- amorphous phase of In-Ga-Zn-O with 3:2:1 cation stoichiometry, O atom (bonded to 2 In and 1 Zn; 2.62 Å from the defect) at interstitial H (charge -1; as H on metal; nearest metals In at 1.9 Å, In at 1.9 Å, Zn at 2.7 Å, In at 3.2 Å and In at 3.3 Å): r²SCAN (remark: such values missed their lab check; a learned potential made the glass; usually not the lowest form at this charge) quadrupole coupling C_Q of ¹⁷O 3.26 MHz, field-gradient asymmetry η 0.34
- gas-phase dissociative ionization e⁻ + Ir(acac)(CO) → Ir(acac)⁺ + CO + 2 e⁻, acac: acetylacetonato: ωB97M-V//ωB97X-D3(BJ) (remark: not checked against measurements; far from the other functionals) thermochemical threshold energy at 0 K 9.64 eV
- amorphous SiO2 with 4.1 OH per nm², reaction O-[C3H9Si]* + MoO2Cl2 → O-MoO2Cl* + [C3H9Si]Cl at a full inhibitor layer of (diethylamino)trimethylsilane (bound by SiMe3(NEt2) + H* → SiC3H9* + C4H11N; 2.8 per nm²), less one molecule per cell,, 1.45 nm² cell: r²SCAN+rVV10 (remark: one patch of a glass that a learned potential made; the slab has a lower form) reacting Si-Cl distance at the transition state 2.52 Å, reacting Mo-O distance at the transition state 2.09 Å, reacting Si-O distance at the transition state 2.15 Å, reacting Mo-Cl distance at the transition state 2.47 Å
- a free-standing (010) film of 6 cation layers cut from polar orthorhombic (Pca21) HfO2, polar axis c, with 4 H2O taken up on each face per 26 Å² cell: r²SCAN+rVV10 (remark: not checked against measurements) change from the bulk in the spacing between cation layers 1 and 2 (counted from the surface, mean of both faces) -1.4 %, change from the bulk in the spacing between cation layers 2 and 3 (counted from the surface, mean of both faces) 0.0 %, change from the bulk in the spacing between cation layers 3 and 4 (counted from the surface, mean of both faces) -0.2 %
- Sb-doped polar orthorhombic ZrO$_{2}$ (Pca2₁) with Sb on 12.5% of cation sites and charge-compensating vacancies on 3.12% of O sites, stress-free, one quasi-random Zr28Sb4O62 cell, single domain, axis 1 the long one and 3 along the polarization as counted from fluorite: GGA-PBEsol (remark: not checked against measurements) elastic constant C44 71 GPa, elastic constant C55 46 GPa, elastic constant C66 90 GPa
- FeSi-type RuSi (P213), interstitial Al: r²SCAN with HSE06 band edges (remark: a lower state may be missing; a further charge may be stable; this method missed its lab check) highest stable charge 3 e, lowest stable charge 1 e
- zinc-blende indium monophosphide (F$\bar{4}$3m, #216), substitutional Hf impurity at the In site (Hf$_{In}$), charge +1, no free-carrier scattering, 1e20 defects/cm³: r²SCAN + T-matrix and Boltzmann transport (remark: this method missed its lab check on dopants that give free carriers; the defect's scattering is probably a little low) lattice thermal conductivity at 200 K 43.4 W/(m K), lattice thermal conductivity at 400 K 24.4 W/(m K), lattice thermal conductivity at 600 K 16.5 W/(m K)
- isolated neutral Ti–Cs atom pair, lowest electronic state found, positive if the Cs end is positive: scalar-relativistic r²SCAN dipole moment (0.3 Å apart) 1.99 D, dipole moment (0.35 Å apart) -0.46 D, dipole moment (0.4 Å apart) -2.13 D, dipole moment (0.45 Å apart) -1.58 D, dipole moment (0.5 Å apart) -1.44 D, dipole moment (0.6 Å apart) -1.44 D